Q: What does r2SCAN give for monoclinic intermetallic V2FePt2 (space group C2/m)?
A: The field gradient Vzz (Pt) is 2.91 ×10²¹ V/m² and the field gradient's asymmetry (Pt) is 0.82.

Q: What does r2SCAN give for orthorhombic intermetallic Y2Ni2Au (space group Cmmm)?
A: The field gradient Vzz (Au) is -30.6 ×10²¹ V/m², the field gradient's asymmetry (Au) is 0.19, the quadrupole coupling size (Au) is 405 MHz and the highest NQR line (Au) is 203 MHz.

Q: What does r2SCAN+rVV10 give for orthorhombic FrAuPo (space group Pmma)?
A: The field gradient Vzz (Au) is -39.9 ×10²¹ V/m², the field gradient's asymmetry (Au) is 0.40, the quadrupole coupling size (Au) is 528 MHz and the highest NQR line (Au) is 271 MHz.

Q: What does r2SCAN give for rhombohedral intermetallic Ni3PtGa3Al (space group R3)?
A: The field gradient Vzz (Pt) is 2.05 ×10²¹ V/m² and the field gradient's asymmetry (Pt) is 0.00.

Task: estimate the r2SCAN result for tetragonal intermetallic Ti5IrPd4 (space group P4/mmm).
Answer: field gradient Vzz (Ir) 7.19 ×10²¹ V/m², field gradient's asymmetry (Ir) 0.00, quadrupole coupling size (Ir) 142 MHz and highest NQR line (Ir) 71.0 MHz

Q: What does r2SCAN give for tetragonal intermetallic PtCu2Zn5 (space group I4/mmm)?
A: The field gradient Vzz (Pt) is -0.96 ×10²¹ V/m² and the field gradient's asymmetry (Pt) is 0.00.

Q: What does r2SCAN give for RhAuBi2 (space group P-3m1)?
A: The field gradient Vzz (Rh) is -0.79 ×10²¹ V/m², the field gradient Vzz (Au) is -22.3 ×10²¹ V/m², the field gradient's asymmetry (Au) is 0.00, the quadrupole coupling size (Au) is 294 MHz and the highest NQR line (Au) is 147 MHz.

Q: What does r2SCAN give for monoclinic Cu2HgSiTe2S2 (space group C2)?
A: The field gradient Vzz (Hg) is 13.1 ×10²¹ V/m² and the field gradient's asymmetry (Hg) is 0.50.